First-principles data

| Compound | Symmetry | System | Method | Remark | Result |
|---|---|---|---|---|---|
| B20 nickel monosilicide | P2_13, #198 | Co-on-Si substitution, 1-in-16 replacement | r2SCAN+rVV10 | - | density of states within about 0.4 eV of the Fermi level 0.326 states/eV per atom |
| HfZr2SnSe8 | P-3m1, #164 | Ga-on-Sn substitution, 1-in-4 replacement | rMS-RPBEl | doubtful: it includes the strain energy of another functional's geometry | substitution energy 0.75 eV |
| WAl4 | Cm | In substituting for W (11-fold site), 1 in 9 | optB88-vdW | - | density of states within about 0.4 eV of the Fermi level 0.264 states/eV per atom |
| (1 1 0) Zr4Zn3Al surface | P4/mmm, #123 | 10.8 Å slab | optPBE-vdW | - | density of states within about 0.2 eV of the Fermi level 1.036 states/eV per atom |